We ran PBEsol on KB2BiO6 [R-3, no. 148] and found that its VRH shear modulus G is 28.67 GPa, its E_VRH is 72.54 GPa, its C11 is 136.2 GPa, its C12 is 33.00 GPa and its C13 is 30.41 GPa.
We ran PBEsol on AgPt2LaSi2 [P-3m1, no. 164] and found that its formation energy per atom is -0.80 eV per atom.
When VRhCo4 [F-43m] is calculated with PBEsol+DMFT, the calculated Eg is 0.00 eV.
We ran r2SCAN on BiSbV2O8 [P2] and found that its formation energy per atom is -2.06 eV per atom.
We ran B3LYP on hexagonal gallium(III) nitride (-1.2% [1-100] uniaxial strain) and found that its calculated Eg is 3.55 eV. Experiment gives unstrained GaN (P63mc) a band gap of 3.39 eV (300 K).
When Si2GeC [C2/m, no. 12] is calculated with vdW-DF3-opt2, the calculated Eg is 0.00 eV.
We ran HSE06 on monoclinic hafnia and found that its calculated Eg is 5.62 eV. As measured, HfO2 (P21/c) has a band gap of 5.7 eV (monoclinic).
We ran PET-OMat-S (machine-learned potential) on HgZnSeTe [P3m1] and found that its VRH shear modulus G is 13.37 GPa, its E_VRH is 36.14 GPa, its C11 is 58.21 GPa, its C12 is 31.45 GPa, its C13 is 27.34 GPa and its C33 is 77.00 GPa.
When Ti2HfC3 [P3m1, no. 156] is calculated with rev-vdW-DF2, the volume per atom is 13.9 Å3/atom.
When Al2Hg [Fm-3m, no. 225] (cell parameters taken from AuAl2) is calculated with SOGGA (remark: without LO-TO splitting), the highest Γ-point phonon frequency is 290 cm^-1.
We ran LDA on Al2In2PAs3 [P3m1, no. 156] and found that its calculated minimum vertical band gap is 0.529 eV.
We ran PBEsol on LiAg3I4 [I-42m] (+3% biaxial strain in the (001) plane, other dimensions held) and found that its calculated minimum vertical band gap is 1.755 eV.